DFT results

- aqueous-phase reaction between HCl and GeCl$_{3}$(OGeH$_{3}$) forming GeCl$_{4}$ and GeH$_{3}$(OH), undissociated molecules at 1 mol/L in pure water, no explicit solvent: PBE0-D3(BJ)/SMD//B3LYP-D4 (remark: checked against only a few measurements) Gibbs free energy of reaction at 25 °C -17.4 kJ/mol
- reaction HCl + Y(OH)$_{2}$(OHf(OH)$_{3}$)(H$_{2}$O) → HfCl(OH)$_{3}$ + Y(OH)$_{3}$(H$_{2}$O) in water, undissociated molecules at 1 mol/L in pure water, no explicit solvent: PBE0-D3(BJ)/SMD//B3LYP-D4 (remark: checked against only a few measurements) Gibbs free energy of reaction at 25 °C -30.9 kJ/mol
- aqueous-phase reaction between S(O)$_{2}$(OH)(OOH) and Si(OH)(SiH$_{3}$)$_{3}$ forming H$_{2}$SO$_{4}$ and Si(OH)(SiH$_{3}$)$_{2}$(OSiH$_{3}$), undissociated molecules at 1 mol/L in pure water, no explicit solvent: DLPNO-CCSD(T)/CBS//B3LYP-D4 plus ωB97M-V/SMD solvation (remark: checked against only a few measurements) Gibbs free energy of reaction at 25 °C -545.6 kJ/mol
- aqueous reaction H3PO4 + Ti(OH)3(OSi(OH)3) → Si(OH)3(OP(O)(OH)2) + Ti(OH)4, undissociated molecules at 1 mol/L in pure water, no explicit solvent: r²SCAN-D4/SMD//B3LYP-D4 (remark: checked against only a few measurements) Gibbs free energy of reaction at 25 °C 12.1 kJ/mol
- aqueous-phase reaction between H$_{2}$O and Si(OH)$_{3}$(NHSiH$_{3}$) forming SiH$_{3}$(NH$_{2}$) and Si(OH)$_{4}$, undissociated molecules at 1 mol/L in pure water, no explicit solvent: ωB97M-V/C-PCM//B3LYP-D4 (remark: checked against only a few measurements) Gibbs free energy of reaction at 25 °C -41.5 kJ/mol
- formation of SiF$_{3}$(OS(O)$_{2}$(OH)) and SiH$_{3}$(OH) from SiF$_{3}$(OSiH$_{3}$) and H$_{2}$SO$_{4}$ in water, undissociated molecules at 1 mol/L in pure water, no explicit solvent: LC-ωPBE-D3(BJ)/SMD//B3LYP-D4 (remark: checked against only a few measurements) Gibbs free energy of reaction at 25 °C 52.9 kJ/mol
- aqueous-phase reaction between HF and SiHF$_{2}$(OH) forming SiF$_{3}$(OH) and H$_{2}$, undissociated molecules at 1 mol/L in pure water, no explicit solvent: r²SCAN-D4/SMD//B3LYP-D4 (remark: checked against only a few measurements; the continuum hydrates HF too weakly) Gibbs free energy of reaction at 25 °C -116.6 kJ/mol
- aqueous reaction H2O + H6O10Si6 (SMILES O[Si]12O[SiH]3O[SiH]4O[SiH](O3)O[SiH](O[SiH](O4)O1)O2) → H8O11Si6 (SMILES O[SiH]1O[SiH]2O[SiH](O1)O[SiH]1O[SiH](O2)O[Si](O)(O)O1), undissociated molecules at 1 mol/L in pure water, no explicit solvent: ωB97M-V/SMD//B3LYP-D4 (remark: checked against only a few measurements) Gibbs free energy of reaction at 25 °C 13.6 kJ/mol, change in electronic energy on reaction -15.1 kJ/mol
- the aqueous reaction NH2OH + Si(NH2)(NHSiH3)3 → NH3 + Si(ONH2)(NHSiH3)3, undissociated molecules at 1 mol/L in pure water, no explicit solvent: LC-ωPBE-D3(BJ)/SMD//B3LYP-D4 (remark: checked against only a few measurements) Gibbs free energy of reaction at 25 °C -35.3 kJ/mol
- formation of P(O)(OH)$_{2}$(OInCl$_{2}$(H$_{2}$O)) and SbH$_{3}$ from H$_{3}$PO$_{4}$ and InCl$_{2}$(SbH$_{2}$)(H$_{2}$O) in water, undissociated molecules at 1 mol/L in pure water, no explicit solvent: PBE0-D3(BJ)/SMD//B3LYP-D4 (remark: checked against only a few measurements) Gibbs free energy of reaction at 25 °C 36.9 kJ/mol
- aqueous-phase reaction between H$_{2}$O and GeH(SiH$_{3}$)$_{3}$ forming GeH(OH)(SiH$_{3}$)$_{2}$ and SiH$_{4}$, undissociated molecules at 1 mol/L in pure water, no explicit solvent: DLPNO-CCSD(T)/CBS//B3LYP-D4 plus ωB97M-V/SMD solvation (remark: checked against only a few measurements) Gibbs free energy of reaction at 25 °C 15.1 kJ/mol
- HF + Si(NH$_{2}$)$_{3}$(NHSi(NH$_{2}$)$_{3}$) → SiF(NH$_{2}$)$_{3}$ + Si(NH$_{2}$)$_{4}$ (in water), undissociated molecules at 1 mol/L in pure water, no explicit solvent: PBE0-D3(BJ)/SMD//B3LYP-D4 (remark: checked against only a few measurements; the continuum hydrates HF too weakly) Gibbs free energy of reaction at 25 °C -84.8 kJ/mol
- reaction HCl + Sc(OH)$_{2}$(NHSc(OH)$_{2}$(H$_{2}$O))(H$_{2}$O) → Sc(OH)$_{2}$(NH$_{2}$)(H$_{2}$O) + ScCl(OH)$_{2}$(H$_{2}$O) in water, undissociated molecules at 1 mol/L in pure water, no explicit solvent: PBE0-D3(BJ)/SMD//B3LYP-D4 (remark: checked against only a few measurements) Gibbs free energy of reaction at 25 °C -113.9 kJ/mol
- aqueous-phase reaction between Si(OH)(CH$_{3}$)(OSiH$_{3}$)$_{2}$ and HF forming CH$_{4}$ and SiF(OH)(OSiH$_{3}$)$_{2}$, undissociated molecules at 1 mol/L in pure water, no explicit solvent: r²SCAN-D4/SMD//B3LYP-D4 (remark: checked against only a few measurements; the continuum hydrates HF too weakly) Gibbs free energy of reaction at 25 °C -133.5 kJ/mol
- aqueous reaction between H$_{2}$O and the [In(OH)$_{3}$(NH$_{2}$)]⁻ anion yielding NH$_{3}$ and [In(OH)$_{4}$]⁻, undissociated molecules at 1 mol/L in pure water, no explicit solvent: ωB97M-V/C-PCM//B3LYP-D4 (remark: checked against only a few measurements) Gibbs free energy of reaction at 25 °C -45.8 kJ/mol
- reaction Si(NH$_{2}$)$_{3}$(N(SiH$_{3}$)$_{2}$) + H$_{2}$O → Si(OH)(NH$_{2}$)$_{3}$ + SiH$_{3}$(NHSiH$_{3}$) in aqueous solution, undissociated molecules at 1 mol/L in pure water, no explicit solvent: PBE0-D3(BJ)/SMD//B3LYP-D4 (remark: checked against only a few measurements) Gibbs free energy of reaction at 25 °C -35.9 kJ/mol
- reaction of Si(CH$_{3}$)$_{3}$(OSi(OH)$_{3}$) with CH$_{3}$COOH in water to give Si(CH$_{3}$)$_{3}$(OC(O)(CH$_{3}$)) and Si(OH)$_{4}$, undissociated molecules at 1 mol/L in pure water, no explicit solvent: DLPNO-CCSD(T)/CBS//B3LYP-D4 plus ωB97M-V/SMD solvation (remark: checked against only a few measurements) Gibbs free energy of reaction at 25 °C 17.1 kJ/mol
- HCl + Ti(OH)$_{3}$(OSi(OH)$_{3}$) → Si(OH)$_{4}$ + TiCl(OH)$_{3}$ (in water), undissociated molecules at 1 mol/L in pure water, no explicit solvent: LC-ωPBE-D3(BJ)/SMD//B3LYP-D4 (remark: checked against only a few measurements) Gibbs free energy of reaction at 25 °C -28.0 kJ/mol
- aqueous-phase reaction between H$_{2}$O$_{2}$ and Ge(OH)$_{3}$(NH$_{2}$) forming NH$_{3}$ and Ge(OH)$_{3}$(OOH), undissociated molecules at 1 mol/L in pure water, no explicit solvent: DLPNO-CCSD(T)/CBS//B3LYP-D4 plus ωB97M-V/SMD solvation (remark: checked against only a few measurements) Gibbs free energy of reaction at 25 °C -1.7 kJ/mol
- aqueous reaction HF + H14Si9 (SMILES [SiH2]1[SiH]2[SiH2][SiH]3[SiH2][SiH]1[SiH2][SiH]3[SiH2]2) → H13FSi9 (SMILES F[Si]12[SiH2][SiH]3[SiH2][SiH]([SiH2][SiH]1[SiH2]3)[SiH2]2) + H2, undissociated molecules at 1 mol/L in pure water, no explicit solvent: LC-ωPBE-D3(BJ)/SMD//B3LYP-D4 (remark: checked against only a few measurements; the continuum hydrates HF too weakly) Gibbs free energy of reaction at 25 °C -62.0 kJ/mol
- aqueous-phase reaction between H$_{2}$O and InCl$_{2}$(AsH$_{2}$)(H$_{2}$O) forming AsH$_{3}$ and InCl$_{2}$(OH)(H$_{2}$O), undissociated molecules at 1 mol/L in pure water, no explicit solvent: r²SCAN-D4/SMD//B3LYP-D4 (remark: checked against only a few measurements) Gibbs free energy of reaction at 25 °C 51.1 kJ/mol
- formation of SiF(OH)$_{2}$(OC(O)(CH$_{3}$)) and SiH$_{3}$(OH) from CH$_{3}$COOH and SiF(OH)$_{2}$(OSiH$_{3}$) in water, undissociated molecules at 1 mol/L in pure water, no explicit solvent: DLPNO-CCSD(T)/CBS//B3LYP-D4 plus ωB97M-V/SMD solvation (remark: checked against only a few measurements) Gibbs free energy of reaction at 25 °C 32.4 kJ/mol
- reaction of W(O)$_{2}$(OH)(OW(O)$_{2}$(OH)) with H$_{3}$PO$_{4}$ in water to give W(O)$_{2}$(OH)(OP(O)(OH)$_{2}$) and W(O)$_{2}$(OH)$_{2}$, undissociated molecules at 1 mol/L in pure water, no explicit solvent: r²SCAN-D4/SMD//B3LYP-D4 (remark: checked against only a few measurements) Gibbs free energy of reaction at 25 °C 15.7 kJ/mol
- aqueous reaction H3PO4 + Y(OH)2(OYCl2(H2O))(H2O) → YCl2(OP(O)(OH)2)(H2O) + Y(OH)3(H2O), undissociated molecules at 1 mol/L in pure water, no explicit solvent: DLPNO-CCSD(T)/CBS//B3LYP-D4 plus ωB97M-V/SMD solvation (remark: checked against only a few measurements) Gibbs free energy of reaction at 25 °C -8.4 kJ/mol
- the aqueous reaction HF + SiCl3(OH) → HCl + SiFCl2(OH), undissociated molecules at 1 mol/L in pure water, no explicit solvent: PBE0-D3(BJ)/SMD//B3LYP-D4 (remark: checked against only a few measurements; the continuum hydrates HF too weakly) Gibbs free energy of reaction at 25 °C -36.7 kJ/mol
- the aqueous reaction HF + Zn(OH)(OIn(OH)2(H2O))(H2O)2 → In(OH)3(H2O) + ZnF(OH)(H2O)2, undissociated molecules at 1 mol/L in pure water, no explicit solvent: DLPNO-CCSD(T)/CBS//B3LYP-D4 plus ωB97M-V/SMD solvation (remark: checked against only a few measurements; the continuum hydrates HF too weakly) Gibbs free energy of reaction at 25 °C 4.6 kJ/mol
- the aqueous reaction H3PO4 + Ge(OH)2(SiH3)2 → P(O)(OH)2(OGe(OH)2(SiH3)) + SiH4, undissociated molecules at 1 mol/L in pure water, no explicit solvent: LC-ωPBE-D3(BJ)/SMD//B3LYP-D4 (remark: checked against only a few measurements) Gibbs free energy of reaction at 25 °C -43.4 kJ/mol
- the aqueous reaction HF + Si(OH)(OSiH3)(NHSiH3)2 → SiH3(NH2) + SiF(OH)(OSiH3)(NHSiH3), undissociated molecules at 1 mol/L in pure water, no explicit solvent: LC-ωPBE-D3(BJ)/SMD//B3LYP-D4 (remark: checked against only a few measurements; the continuum hydrates HF too weakly) Gibbs free energy of reaction at 25 °C -61.7 kJ/mol
- aqueous reaction HF + H10N6OSi4 (SMILES O[Si]12N[SiH]3N[SiH](N[SiH](N3)N1)N2) → H11FN6OSi4 (SMILES N[SiH]1N[SiH]2N[SiH](N1)N[Si](O)(F)N2), undissociated molecules at 1 mol/L in pure water, no explicit solvent: ωB97M-V/SMD//B3LYP-D4 (remark: checked against only a few measurements; the continuum hydrates HF too weakly) Gibbs free energy of reaction at 25 °C -123.2 kJ/mol, change in electronic energy on reaction -162.6 kJ/mol
- HCl + Ti(OH)$_{3}$(NHTi(OH)$_{3}$) → Ti(OH)$_{3}$(NH$_{2}$) + TiCl(OH)$_{3}$ (in water), undissociated molecules at 1 mol/L in pure water, no explicit solvent: ωB97M-V/C-PCM//B3LYP-D4 (remark: checked against only a few measurements) Gibbs free energy of reaction at 25 °C -112.0 kJ/mol
- the aqueous reaction HF + Hf(NH2)3(NHHf(NH2)3) → HfF(NH2)3 + Hf(NH2)4, undissociated molecules at 1 mol/L in pure water, no explicit solvent: PBE0-D3(BJ)/SMD//B3LYP-D4 (remark: checked against only a few measurements; the continuum hydrates HF too weakly) Gibbs free energy of reaction at 25 °C -113.2 kJ/mol
- formation of Si(OSiH$_{3}$)$_{3}$(OP(O)(OH)$_{2}$) and SiH$_{3}$(OH) from H$_{3}$PO$_{4}$ and Si(OSiH$_{3}$)$_{4}$ in water, undissociated molecules at 1 mol/L in pure water, no explicit solvent: ωB97M-V/SMD//B3LYP-D4 (remark: checked against only a few measurements) Gibbs free energy of reaction at 25 °C 14.3 kJ/mol, change in electronic energy on reaction -0.6 kJ/mol